Compound  Theory  Remark  Bond dissociation energy (BDE) at 0 K [eV]
the gas-phase dissociation MgCl(OEt) → Mg(OEt) + Cl  CCSD(T)//ωB97X-D3(BJ)  not checked against measurements  4.80
removal of one fluorine atom from an isolated TiF₂(NH₃) molecule to leave TiF(NH₃)  ωB97M-V//ωB97X-D3(BJ)  not checked against measurements; a ground state's spin is unsure  6.73
removal of one chlorine atom from an isolated GeCl₃(OH) molecule to leave GeCl₂(OH)  ωB97M-V//ωB97X-D3(BJ)  not checked against measurements  3.86
removal of one fluorine atom from an isolated SbF₃ molecule to leave SbF₂  CCSD(T)//ωB97X-D3(BJ)  not checked against measurements  5.05